DFT results

compound & space group & case & method & remark & result \\
\hline
Hf$_{4}$ZrS$_{4}$Se$_{6}$ & Cm, No. 8 & two-dimensional structure, 2 monolayers & r2SCAN+D3(BJ) & - & EA 5.11 eV \\
(110) InAlAsSb surface & Pmn2$_{1}$, No. 31 & slab thickness = 15.0 Å & PBEsol & - & E$_{vac}$ − E$_{VBM}$ 4.92 eV \\
TiCoPtCu & Pmmm & - & r2SCAN+SOC & - & N(E) within ~0.4 eV of E$_{F}$ 0.397 states/eV per atom \\
Sr-Sc-Pd-Al compound SrScPd$_{2}$Al & I$\bar{4}$m2, No. 119 & (100) surface plane, slab thickness = 8.5 Å & HSE06 & - & calculated energy gap 0.00 eV \\
In2GaAlP4 & Pc & - & r²SCAN & - & cell length a 6.979 Å; unit-cell parameter b 8.037 Å; unit-cell edge length c 6.956 Å \\
Y$_{9}$Al$_{3}$SO$_{2}$ & P$\bar{3}$m1, No. 164 & - & r²SCAN & - & volume 22.8 Å³/atom \\
copper sulfate & P2$_{1}$/m, No. 11 & two-dimensional structure, 1L nanosheet & HSE06+D3(BJ) & not the ground state; doubtful & conduction-band effective mass 3.34 m_e \\
(100) copper indium telluride surface & Pmn2$_{1}$, No. 31 & slab thickness = 8.8 Å & r2SCAN+SOC & doubtful: it includes the strain energy of another functional's geometry & surface energy γ 0.29 J/m2 \\